First-principles data

When the (011) surface plane of Be1 Cs2 Ge1 Te4 (space group Fddd) is calculated with r²SCAN+rVV10, the surface energy σ is 0.18 J m⁻². We ran r2SCAN on the (103) surface plane of Ac2 Ge2 O7 (space group P2$_{1}$/c) and found that its surface energy σ is 0.90 J m⁻². When the (010) surface plane of ordered Cs$_{0.5}$Li$_{0.5}$GaSeCl$_{2}$ (space group P1) is calculated with r2SCAN, the surface energy σ is 0.18 J m⁻². When the (011) surface plane of O11 Ta2 Ti1 Tl2 W1 (space group C2/c) is calculated with r2SCAN, the surface energy σ is 0.67 J m⁻².